La on Hf's site in a stack of amorphous HfO2 between Ti3AlC(001) electrodes, 9.3 Å from the electrode's outer plane at interface 1, in the amorphous HfO2, at a site bonded to 7 O, 7.2×10¹³ per cm² / HSE06 (remark: one site in one model; includes a wider rearrangement of the stack; run without spin; a hybrid's energy for a metal is a doubtful reference; not checked against measurements) / defect formation energy at the Fermi energy of the electrode relative to double-hcp lanthanum and hcp hafnium: 1.12 eV
electron-induced dipolar dissociation of gaseous InCl3(AsH3) into Cl⁻ and InCl2(AsH3)⁺ / ωB97M-V//ωB97X-D3(BJ) (remark: not checked against measurements) / Eth (thermochemical, 0 K): 7.35 eV